Computed values

ZrSeTe [No. 12], +1.6% uniaxial strain along [100], other dimensions held by r2SCAN+rVV10 → average nearest-neighbor distance 2.759 Å, min. Se–1NN distance 2.681 Å, maximum distance from Se to its first-shell neighbors 2.691 Å
InGa3SbAs3 [Pm] by HSE06 → computed E_gap 0.57 eV
CaZnGa2Si [Imm2] by r2SCAN → mean density of states in a window of roughly ±0.2 eV centred on E_F 0.190 states/eV per atom, orientationally averaged unscreened plasma frequency 4.699 eV, ⟨ρλ⟩ (orientational average) 21.65 10⁻¹⁶ Ω m²
LiZrRuP [No. 216] by HSE06 (remark: doubtful) → electron effective mass 0.42 m_e
Ta2NbHfN4 [Pmm2] by PET-OMat-S (machine-learned potential) → softest optical mode frequency at q = 0 (negative if unstable) 136.8 1/cm
TiZrGe2As2 [No. 99] by WC → mean density of states in a window of roughly ±0.2 eV centred on E_F 0.373 states/eV per atom
Sr2RuHgO6 [No. 12], on the lattice of Sr2RuZnO6 by r2SCAN → net spin moment 0.20 μB per atom
WAl [P4/nmm], on the lattice of WSi by TPSS → mean density of states in a window of roughly ±0.2 eV centred on E_F 0.477 states/eV per atom, average band velocity magnitude at E_F 4.572 10⁵ m/s
PbSn4SeTe4 [No. 107], +1% biaxial strain in the (100) plane by r2SCAN → volume 32.8 A^3/atom
Zr4Al [I4/m] by HISS (remark: without LO-TO splitting) → highest optical phonon frequency at Γ 237 1/cm
IrB [No. 63], on the lattice of NiB by HSE06 → computed E_gap 0.00 eV
Zr3Ge3Ta2C2 [Fmmm] by HSE06 → mean density of states in a window of roughly ±0.4 eV centred on E_F 0.577 states/eV per atom, max. Γ phonon freq. (computed cell) 647.9 1/cm
CaHgCl2 [R-3m], +1.12% shear strain between [0001] and [11-20] by HSE06 → computed E_gap 3.61 eV
P4Se3 [No. 166] by r2SCAN → mean density of states in a window of roughly ±0.2 eV centred on E_F 0.090 states/eV per atom
In4Al2PSb5 [No. 156] by PET-OMat-S (machine-learned potential) (remark: without LO-TO splitting) → highest optical phonon frequency at Γ 309 1/cm
WSb2 [No. 140] by PBEsol → mean density of states in a window of roughly ±0.4 eV centred on E_F 0.631 states/eV per atom, max. Γ phonon freq. (computed cell) 189.9 1/cm